{"formula": "monoclinic ordered Ga0.5Al0.5As0.5Sb0.5", "sg": "C2/m, monoclinic", "xc": "LDA", "calculated bandgap energy [eV]": 0.0}
{"formula": "Ga4PN3", "sg": "P-43m", "case": "at 5 GPa", "xc": "mBJ", "calculated bandgap energy [eV]": 0.7}